{"compound": "N in bcc Mo at the Σ = 3 symmetric tilt boundary, GB plane (112), rotation axis [1-10]", "system": "one impurity atom per 0.73 nm²", "method": "r²SCAN", "remark": "not checked against measurements", "free-surface segregation energy from an interstitial site in bulk Mo (negative if bound), solute left where the cleavage finds it [eV]": -1.92}